ErCoSi2 [Cmcm] | r²SCAN | superconducting gap Δ neglecting 4f magnetic moments 0.15 meV | relative spread of the superconducting gap, neglecting 4f magnetic moments 56 % | London penetration depth in the absence of 4f moments 50 nm | ξ (no 4f moments) 550 nm | phonon-enhanced Sommerfeld coefficient 5.8 mJ/(K² mol of formula units) | total density of states at EF (spin up + spin down) 0.42 per eV per atom
DyPtGa [Pnma] | r²SCAN | superconducting gap Δ neglecting 4f magnetic moments 0.13 meV | London penetration depth in the absence of 4f moments 58 nm | ξ (no 4f moments) 520 nm | phonon-enhanced Sommerfeld coefficient 5.4 mJ/(K² mol of formula units) | total density of states at EF (spin up + spin down) 0.50 per eV per atom | ħΩ_p 4.2 eV
PrNiGe2 [Cmcm] | r²SCAN | superconducting gap Δ neglecting 4f magnetic moments 0.043 meV | London penetration depth in the absence of 4f moments 52 nm | ξ (no 4f moments) 2000 nm | phonon-enhanced Sommerfeld coefficient 5.5 mJ/(K² mol of formula units) | total density of states at EF (spin up + spin down) 0.42 per eV per atom | ħΩ_p 4.5 eV
TmTl3 [Pm-3m] | r²SCAN | superconducting gap Δ neglecting 4f magnetic moments 0.24 meV | relative spread of the superconducting gap, neglecting 4f magnetic moments 18 % | London penetration depth in the absence of 4f moments 37 nm | ξ (no 4f moments) 520 nm | phonon-enhanced Sommerfeld coefficient 7.5 mJ/(K² mol of formula units) | total density of states at EF (spin up + spin down) 0.48 per eV per atom
HoZn [Pm-3m] | r²SCAN | superconducting gap Δ neglecting 4f magnetic moments 0.37 meV | relative spread of the superconducting gap, neglecting 4f magnetic moments 56 % | London penetration depth in the absence of 4f moments 56 nm | ξ (no 4f moments) 140 nm | phonon-enhanced Sommerfeld coefficient 7.7 mJ/(K² mol of formula units) | total density of states at EF (spin up + spin down) 1.00 per eV per atom
Tm2Pd2Pb [P4/mbm] | r²SCAN | superconducting gap Δ neglecting 4f magnetic moments 0.024 meV | London penetration depth in the absence of 4f moments 51 nm | ξ (no 4f moments) 3700 nm | phonon-enhanced Sommerfeld coefficient 7.8 mJ/(K² mol of formula units) | total density of states at EF (spin up + spin down) 0.47 per eV per atom | ħΩ_p 4.6 eV
NdRhSi2 [Cmcm] | r²SCAN | superconducting gap Δ neglecting 4f magnetic moments 0.60 meV | relative spread of the superconducting gap, neglecting 4f magnetic moments 30 % | London penetration depth in the absence of 4f moments 52 nm | ξ (no 4f moments) 130 nm | phonon-enhanced Sommerfeld coefficient 6.6 mJ/(K² mol of formula units) | total density of states at EF (spin up + spin down) 0.42 per eV per atom
TmCuAl [P-62m] | r²SCAN | superconducting gap Δ neglecting 4f magnetic moments 0.034 meV | London penetration depth in the absence of 4f moments 55 nm | ξ (no 4f moments) 2100 nm | phonon-enhanced Sommerfeld coefficient 5.6 mJ/(K² mol of formula units) | total density of states at EF (spin up + spin down) 0.57 per eV per atom | ħΩ_p 4.3 eV
SmPdTl [P-62m] | r²SCAN | superconducting gap Δ neglecting 4f magnetic moments 0.10 meV | London penetration depth in the absence of 4f moments 71 nm | ξ (no 4f moments) 570 nm | phonon-enhanced Sommerfeld coefficient 6.6 mJ/(K² mol of formula units) | total density of states at EF (spin up + spin down) 0.62 per eV per atom | ħΩ_p 3.4 eV
Sm3Rh2 [R-3] | r²SCAN | superconducting gap Δ neglecting 4f magnetic moments 0.12 meV | London penetration depth in the absence of 4f moments 130 nm | ξ (no 4f moments) 280 nm | phonon-enhanced Sommerfeld coefficient 10 mJ/(K² mol of formula units) | total density of states at EF (spin up + spin down) 0.57 per eV per atom | ħΩ_p 1.9 eV
L12 HoGa3 | r²SCAN | superconducting gap Δ neglecting 4f magnetic moments 0.54 meV | relative spread of the superconducting gap, neglecting 4f magnetic moments 29 % | London penetration depth in the absence of 4f moments 35 nm | ξ (no 4f moments) 210 nm | phonon-enhanced Sommerfeld coefficient 7.1 mJ/(K² mol of formula units) | total density of states at EF (spin up + spin down) 0.44 per eV per atom